Simulation summary

Q: What does HSE06-D3(BJ)//r²SCAN+rVV10 give for the reaction O-H* + MoF6 → O-MoF5* + HF on aminated m-HfO2(001) with 3.8 bridging NH2/nm² and 3.8 bridging OH/nm² (lateral cell area: 1.06 nm²) (remark: r2SCAN+rVV10 missed its lab check on barriers; a lower path may exist; includes a surface proton's move; the slab has a lower form)?
A: The surface reaction barrier starting from the adsorbed state is 0.84 eV.